Calculated properties

1. MgHg2Zn3Te6 [P3m1], -1.2% uniaxial strain parallel to [0001]: DD-RSH-CAM calculated direct gap Eg,dir 1.413 eV
2. ordered AlAs0.8Sb0.2 [I-4m2]: PET-OMat-S (machine-learned potential) Voigt–Reuss–Hill shear modulus 36.59 GPa, polycrystalline Young's modulus (Hill) 92.02 GPa, single-crystal elastic constant C11 118.8 GPa, single-crystal elastic constant C12 24.62 GPa, single-crystal elastic constant C13 46.32 GPa, single-crystal elastic constant C33 96.48 GPa
3. Al6AsSb5 [P3m1], in the Ga6AsSb5 lattice: HSE06 calculated direct gap Eg,dir 1.154 eV
4. HfPdGe2 [P4/mmm]: HISS N(E) within ~0.2 eV of EF 0.412 states/eV per atom, average band velocity magnitude at EF 6.491 10⁵ m/s
5. BaAg3Ga [I4mm]: PET-OMat-S (machine-learned potential) (remark: without LO-TO splitting) highest phonon wavenumber at q = 0 (without LO–TO splitting) 155 cm^-1
6. SrBiAsO6 [P312], (0001) plane strained biaxially by +2.4%: HSE06 (remark: without LO-TO splitting) highest phonon wavenumber at q = 0 (without LO–TO splitting) 668 cm^-1
7. AgNi2Co3 [P4/mmm]: r2SCAN N(E) within ~0.2 eV of EF 0.656 states/eV per atom, spin polarization near the Fermi level -61.54 %, maximum atom-resolved spin moment 1.994 μB
8. Sr3SSe2 [P-3m1], +0.5% uniaxial strain parallel to [1-100]: HSE06 (remark: without LO-TO splitting) highest phonon wavenumber at q = 0 (without LO–TO splitting) 233 cm^-1